DFT results

| Crystal | Space group | System | Method | Result | lab value |
|---|---|---|---|---|---|
| MgBeGa2Te5 | #1 | - | r2SCAN | atomic volume 30.2 Å³/atom | - |
| LiF | #136 | - | r²SCAN+rVV10 | ε(0) 4.0 | LiF (Fm-3m): static permittivity 9.2 (bulk value) |
| KOCN | #166 | - | r2SCAN | magnetic moment 0.00 Bohr magnetons per atom | - |
| Sc2HfZrN4 | P4/mmm | - | phonons alone in PBEsol, at 300 K | electron mean free path λ (300 K) 11.9 nm | - |
| TaNI | #59 | - | r²SCAN+rVV10 | E_form -0.94 eV per atom | - |
| Mg2Ge | #194 | wavelength: 633, thickness: 10 | PBEsol, for the best-conducting or the mean polarisation | Epl of the lowest plasmon mode (best-conducting or average polarization) 13.59 eV | - |
| Cs3BiBr6 | P42/m | - | a fit to the RPA's screening (on r²SCAN's bands) | inverse screening length 1.16 Å⁻¹ | - |
| Hg2ICl | #107 | - | HSE06+D3 | magnetic moment 0.00 Bohr magnetons per atom | - |
| β-Hg(IO3)2 | - | - | HSE06+D3 | calculated band-gap energy 4.30 eV | - |
| La6TeO12 | #148 | - | r2SCAN | magnetic moment 0.00 Bohr magnetons per atom | - |
| BiPdTe | #164 | - | anisotropic Eliashberg theory in PBEsol | anisotropic Eliashberg Tc 1.3 K | BiPdTe (P213): superconducting temperature 1.2 K |
| SrPtBi | Pnma | - | r²SCAN+rVV10, for the best-conducting or the mean polarisation | Epl of the lowest plasmon mode (best-conducting or average polarization) 12.09 eV | - |
| Hf2Ag | #139 | - | r²SCAN with the coupling to phonons | electronic heat capacity coefficient γel (r2SCAN functional) 3.16 mJ/(mol K²) | - |
| CaFe2O4-type SrY2O4 | - | - | r2SCAN | ε∞ (r2SCAN) 3.86 | - |
| Li2TiWO6 | #146 | - | HSE06 | calculated min. direct gap 5.24 eV; calculated energy gap including spin-orbit interaction 5.10 eV | - |
| CaHfN2 | #129 | - | HSE06 | E_form -1.44 eV per atom | - |